Compound; Symmetry; Method; Volume [Å³/atom]
monoclinic Sc2AlSi2 (scandium aluminum silicide); C2/c, monoclinic; DFT (r2SCAN); 17
Mg3CdS4; P-43m; r2SCAN+rVV10; 23